## vapor-phase ligand metathesis of MoBr4 with Al(CH3)3 giving Mo(CH3)Br3 and Al(CH3)2Br
transition-state theory with Eckart tunneling on PW6B95-D3(BJ)//ωB97X-D3(BJ) (ωB97X-V for some structures) results
remark: not checked against measurements; in ωB97M-V at 300 °C it's limited by collisions, so only an upper bound; one step's saddle wasn't found in DFT; overstated, as the saddle lies below the reactants
base-10 logarithm of the limiting high-pressure rate constant k_∞ in cm³ molecule⁻¹ s⁻¹ at 100 °C: -9.6
base-10 logarithm of the limiting high-pressure rate constant k_∞ in cm³ molecule⁻¹ s⁻¹ at 200 °C: -9.5
base-10 logarithm of the limiting high-pressure rate constant k_∞ in cm³ molecule⁻¹ s⁻¹ at 300 °C: -9.5
base-10 logarithm of the limiting high-pressure rate constant k_∞ in cm³ molecule⁻¹ s⁻¹ at 400 °C: -9.7

## isolated Sn adatom at the A step of stepped Cu(111) (square microfacet)
r2SCAN+rVV10 results
remark: this method missed its lab check on barriers
hopping activation energy on the upper side of the step, on the terrace: 0.041 eV
edge-diffusion activation barrier at the lower step edge (hop mechanism): 0.237 eV
step-descent barrier by hopping, from the upper step edge: 0.522 eV
E_ES (hopping), descent saddle relative to terrace saddle: 0.448 eV
step-down diffusion barrier via atomic exchange, relative to the upper-edge site: 0.224 eV
Ehrlich-Schwoebel (ES) barrier, exchange mechanism, as descent saddle minus terrace saddle: 0.150 eV

## Hf monomer on monolayer WS2
r2SCAN+rVV10 results
remark: the adatom is metastable, as it's lower once it enters or rearranges the surface; functionals disagree on its spin
d_min(adatom–S) at the lowest-energy adsorption site: 2.44 Å
h_ad at the global-minimum site (zero at the clean surface's outermost atom): 1.65 Å
QTAIM (Bader) charge at the minimum-energy site: 1.08 e
adatom local spin magnetic moment, magnitude, by Hirshfeld analysis at the energetically most favourable site: 2.05 μB

## vacancy-compensated Zn-doped Pca2₁ ZrO2, Zn on 3.12% of cation sites and vacancies on 1.56% of O sites, (111)-oriented film at 0% biaxial strain, single Zr31ZnO63 special quasirandom structure, lowest unconstrained polarization-switching path found for 32 formula units
DFT-LDA results
remark: not checked against measurements
ferroelectric switching energy barrier: 19.6 meV per formula unit

## reaction SiHCl3* → SiCl3* + H* on Ni/Si-terminated NiSi(111) precovered with 1.9 (Cp) per nm², slab area 1.54 × 10⁻¹⁴ cm² per cell
RPBE//rev-vdW-DF2 results
remark: the saddle is mainly another motion than the bond's breaking
apparent activation energy relative to the gas-phase reactant: 0.61 eV

## W [Im-3m], step along [-111] on the (211) surface, unreconstructed, one layer high, from the vicinal (523) surface with terraces 11.2 Å wide, mean over the W atoms with 8 neighbours within 3.28 Å
GGA-PBEsol results
outward displacement from the bulk position normal to the vicinal surface: -0.17 Å
mean bond strain with respect to the bulk crystal: -2.7 %
centre of the occupied d band (ε_d − E_F): -2.23 eV

## beta-Ga2O3 [C2/m], Be on Ga's site next to Zr on Ga's site, charge 0, at a 4-fold site of Ga and a 6-fold site of Ga, C1 symmetry, atom: the defect's Be, with 4 O as neighbours
HSE06 at r2SCAN's lattice results
highest local vibrational mode (LVM) frequency with only this atom allowed to move: 700 1/cm

## wurtzite GaN [#186], P_N–Fe_Ga, charge +1, spin 2, about C3v symmetry, nucleus: P with 1 Fe at 2.22 Å and 3 Ga at 2.26 Å, part of the defect, 2.22 Å from the atom with the most spin
HSE results
remark: may be spin-contaminated
local spin population from Voronoi analysis: -0.208 electrons
local s-channel spin population (PAW-sphere projection): -0.002 electrons
atomic p spin population ρ_p (PAW sphere): -0.143 electrons
N_d↑ − N_d↓ in the atom's PAW sphere: 0.006 electrons

## gas-phase proton-transfer reaction Pt(CH2CHCH2)2 + CH3SH → Pt(CH2CHCH2)(CH3S) + CH3CHCH2
ωB97X-D3(BJ) results
ΔS_r(T = 298 K, P = 1 bar): 36.5 J/(mol K)
ΔZPVE from reactants to products: 4.3 kJ/mol

## bare monoclinic ZrO2 (-111) slab, band of the Mo-O stretch of O bonded to Mo and Zr (the lower in wavenumber of 2 such; one mode per cell) at the reacting site after the step MoO2Cl2 → MoO2Cl* + Cl*, computational cell 1.3 nm² in area
r2SCAN+rVV10 results
remark: not checked against measurements; the product may have lower forms
out-of-plane IR intensity per cell: 21 km/mol

## reaction Ru(acac)3* → Ru(acac)2* + acac* on Ru(0001) precovered with 5.7 CO per nm², 1.59 nm² cell, acac: acetylacetonate
harmonic transition-state theory on RPBE//rev-vdW-DF2 results
remark: the path may rise further; only an estimate, as no saddle converged; may be too fast, as any rise to the separated fragments isn't counted; the reactant is unbound in this method, so this means little
base-10 logarithm of the forward reaction rate constant in s⁻¹ at 200 °C: -6.9
base-10 logarithm of the forward reaction rate constant in s⁻¹ at 300 °C: -3.5
base-10 logarithm of the forward reaction rate constant in s⁻¹ at 400 °C: -1.1

## Rh_i in amorphous MgSiO3, q = 0, cell-to-cell mean
r²SCAN results
remark: not checked against measurements; a learned potential made the glass
barrier for 10 Å migration out of its deepest site: 1.83 eV

## N2* → 2 N* on NH-precovered Mo(321) (12.6 NH/nm²), slab area 1.11 × 10⁻¹⁴ cm² per cell
r2SCAN+rVV10//rev-vdW-DF2 results
remark: not checked against measurements
reaction energy with each species adsorbed separately: -2.11 eV

## reactant complex of the gas-phase ligand exchange Co(acac)2 + AlH(CH3)2 → CoH(acac) + Al(acac)(CH3)2, quartet; acac: acetylacetonate
ωB97X-D3(BJ) results
entropy with respect to the infinitely separated reactants (298 K, 1 bar): -176.3 J/(mol K)
Hirshfeld group charge Q of the atoms originating from the first reactant: 0.30 e
net unpaired spin population on the atoms from the first reactant: 2.98

## the aqueous cleavage of the Hf-O bond of Hf(OH)3-OHf(OH)3 (a cluster model of HfO2) by oxalic acid, 3 further explicit waters, etchant at 1 mol/L, a path on which the metal first binds the new group
PBE0-D3(BJ)/SMD//B3LYP-D4 results
remark: this method missed its lab check; the metal has fewer neighbors than in many solids, so may react far more easily than its film; the metal may hold too few waters; ωB97M-V's barriers on metals are below measured ones; forms with a further bridge, which can be much lower, were left out
ΔG‡ at 25 °C (maximum rise in G from the reactants or any prior on- or off-path minimum): 57.9 kJ/mol
log10 k (Eyring, per bond, k in s⁻¹, 25 °C, 1 M etchant): 2.6

## monoclinic ZrO2(010) between TiN(001) electrodes with 5.5 more O per nm², Ti atom (bonded to 5 N at 1.98 to 2.47 Å, 1 O at 2.02 Å and 1 F at 2.05 Å; bonded to the added F; 0.3 Å outside the electrode's outer plane) at interstitial F (2.1 Å into the monoclinic ZrO2(010) from the electrode's outer plane) in a stack
LAK ΔSCF on r2SCAN geometries results
remark: atoms' shifts narrowly missed their lab check; one small model of the interface; includes a wider rearrangement of the stack
change in the same atom's Ti 2p binding energy on introducing the defect: 0.23 eV